According to AM05, Cu4Zr2Se5S (space group Cm) (remark: doubtful: it includes the strain energy of another functional's geometry) has an alloy formation enthalpy from the C2/m parent compounds Cu2ZrS3 and Cu2ZrSe3 of 11.08 meV/atom.